First-principles data

HISS gives H interstitial defect in amorphous InGaZnO4, cooling rate = 270 K/ps (remark: a learned potential made the glass; not checked against measurements) a (+1/-1) transition level standard deviation over samples (most stable site per charge, only hydride configurations in the -1 state) of 0.15 eV.